DFT results

compound & space group & case & method & remark & ω_max(Γ) [cm-1] \\
\hline
Ni2GeO4 & Fd-3m & -1% biaxial strain in the (001) plane & HSE06 & without LO-TO splitting & 782 \\
AlB2-type MgB2 & P6/mmm & [1-100]–[11-20] shear strain: +1.5% & PBEsol & without LO-TO splitting & 692 \\
rhombohedral Ga4PAs2Sb & R3m & - & PBEsol & without LO-TO splitting & 351 \\
rhombohedral Bi2BaO4 & R-3m & - & optB88-vdW & without LO-TO splitting & 634 \\
trigonal PtZr2S6 & P-3m1 & +3% strain along [1-100], no Poisson relaxation & rVV10 & without LO-TO splitting & 327 \\
Cr2Ni & Fmmm & - & HSEsol & without LO-TO splitting & 354 \\
Ti2As & P4/nmm & on the lattice of Sc2As & HSE06 & without LO-TO splitting & 271 \\
hexagonal GaV4MgC2 & P-6m2 & - & PET-OMAD-S (machine-learned potential) & without LO-TO splitting & 711 \\
rhombohedral Y2Se3 & R-3c & - & r2SCAN & without LO-TO splitting & 202 \\
Ba2LaBiO6 & C2/m & -3% uniaxial strain along [010] & PET-OMAD-S+D3(BJ) (machine-learned potential) & without LO-TO splitting & 627 \\
tetragonal Sn2Hf2SeS & P4mm & - & PBEsol & without LO-TO splitting & 274 \\
monoclinic Hf2VS2Se4 & C2 & at the lattice parameters of SnHf2S2Se4 & r²SCAN+rVV10 & without LO-TO splitting & 302 \\
orthorhombic NH4At & Imm2 & +1% equibiaxial strain in (001) & N12 & without LO-TO splitting & 3390 \\
tetragonal AlNaSiSe4 & I-4 & at the lattice parameters of AgAlSiSe4 & HSE06 & without LO-TO splitting & 442 \\
monoclinic BaSiP2O8 & C2/m & - & PBEsol & without LO-TO splitting & 1187 \\
tetragonal WLiRbO4 & I-4 & -1.2% [001] uniaxial strain & HSE06 & without LO-TO splitting & 986 \\
NaSrBi & F-43m & - & PET-MAD-S 1.6 (machine-learned potential) & without LO-TO splitting & 137 \\
orthorhombic Pt2YSr & Amm2 & - & PET-MAD-S 1.6 (machine-learned potential) & without LO-TO splitting & 168 \\
orthorhombic GaYTe3 & Cmc21 & - & r²SCAN+D3(BJ) & without LO-TO splitting & 224 \\
HfNbC2 & R3m & - & HSE06 & without LO-TO splitting & 707 \\
hexagonal ZnMgO2 & P-6m2 & pressure: 3 GPa & PBEsol & without LO-TO splitting & 525 \\
tetragonal Al2ZnW & I-4m2 & +1% equibiaxial strain in (001) & r2SCAN & without LO-TO splitting & 350 \\
monoclinic GeSiO4 & P21/c & - & PBEsol & without LO-TO splitting & 870 \\
trigonal PbGe12Si3 & P3m1 & - & PBEsol & without LO-TO splitting & 386 \\